DFT results

HSE06 run on an N vacancy with added 2 F near the interface of Si3N4 on the polar faces of GaN, 1.4 Å into the amorphous Si3N4 from interface 2, the N face, (000-1), of GaN against Si3N4 (remark: one site in one model; this method missed its lab check) finished: Fermi-contact term A_iso for N-14, atom of highest spin density, q = +2 = 35.6 MHz
HSE06 run on V_O with added N near the a-HfO2/a-Al2O3 interface, 0.1 Å into the a-Al2O3 from interface 1 (remark: one site in one model; this method missed its lab check) finished: Fermi-contact term A_iso for N-14, atom of highest spin density, q = +4 = 41.2 MHz